Computed values

formula & space group & theory & net spin moment [μB/atom] \\
\hline
tetragonal TiTa & P4/nmm, No. 129 & r2SCAN & 0.00 \\
triclinic KCd$_{2}$MnBr$_{8}$ & P$\bar{1}$, No. 2 & r2SCAN+U+rVV10 & 0.33 \\
G-phase Zr$_{6}$Co$_{7}$Al$_{16}$ & - & r2SCAN & 0.25 \\
triclinic FrAm(SeO$_{4}$)$_{2}$ & P$\bar{1}$, No. 2 & r2SCAN & 0.50 \\
monoclinic ZrV(PO$_{4}$)$_{2}$ & C2/m, No. 12 & r2SCAN+U & 0.00 \\
monoclinic BaMnSe$_{3}$ & C2/c, No. 15 & r2SCAN+rVV10 & 0.00 \\
orthorhombic Sc$_{6}$CoNi$_{2}$ & Immm, No. 71 & r2SCAN & 0.00 \\
Lu2Nb2O7 & Fd-3m & r2SCAN & 0.00 \\
rhombohedral LaMo$_{6}$Se$_{8}$ & R$\bar{3}$, No. 148 & r2SCAN & 0.05 \\
tetragonal Ti$_{2}$Ni$_{9}$In & P4/mmm, No. 123 & r2SCAN & 0.04 \\
monoclinic Rb$_{4}$OsO$_{4}$ & C2/m, No. 12 & r2SCAN & 0.00 \\
monoclinic CaCuAs$_{2}$O$_{7}$ & P2$_{1}$/c, No. 14 & r2SCAN+U & 0.00 \\
HfVMn & Amm2 & r2SCAN & 0.00 \\
triclinic Ni$_{2}$AuSe$_{4}$ & P$\bar{1}$, No. 2 & r2SCAN & 0.00 \\
tetragonal Ti$_{5}$TaIn$_{2}$ & I4/mmm, No. 139 & r2SCAN & 0.00 \\
orthorhombic K$_{2}$NaPuO$_{5}$ & Immm, No. 71 & r2SCAN+U & 0.00 \\